Calculated properties

compound	system	theory	remark	result
N_i point defect near the interface of a-SiO2 on a-InGaZnO4	1.8 Å into the amorphous InGaZnO4 from interface 2, bonded to 1 Ga + 2 O at charge +3, bonded to 1 In + 1 O + 1 Si + 1 Zn at charge -1, Fermi level at the VBM of amorphous InGaZnO4, against N2 molecules	DFT-HSE06	one site in one model; not converged with the cell's size; not checked against measurements	formation energy (charge +3) -1.54 eV; formation energy (charge +2) -0.34 eV
Co_4 cluster on the clean AlN(10-10) surface	unreacted with the surface	r2SCAN+rVV10	this method missed its lab check	energy of the heaped or upright form less the flat-lying form 0.46 eV
MoO2Br2 adsorbed on Mo(321) precovered with 12.6 NH per nm²	1.11 nm² cell	r2SCAN+rVV10//rev-vdW-DF2	the same calculation in rev-vdW-DF2 missed its lab check on clean surfaces; it may split as it lands; a ligand has nearly left the adsorbed molecule	adsorption energy (negative if bound) -4.15 eV
a free-standing (001) film of 6 cation layers cut from tetragonal (P42/nmc) Hf0.5Zr0.5O2	indexed on a 3.6 × 3.6 × 5.2 Å cell, Hf and Zr in alternate planes, with 4 H2O taken up on each face per 26 Å² cell	r2SCAN+rVV10	not checked against measurements; it may have no barrier to the lower form; some molecules are loosely bound and turn easily; sensitive to the arrangement of H; only metastable	spacing between cation layers 1 and 2 (counted from the face with the higher vacuum level) 2.586 Å; spacing between cation layers 2 and 3 (counted from the face with the higher vacuum level) 2.591 Å; spacing between cation layers 3 and 4 (counted from the face with the higher vacuum level) 2.590 Å; spacing between cation layers 4 and 5 (counted from the face with the higher vacuum level) 2.591 Å; spacing between cation layers 5 and 6 (counted from the face with the higher vacuum level) 2.584 Å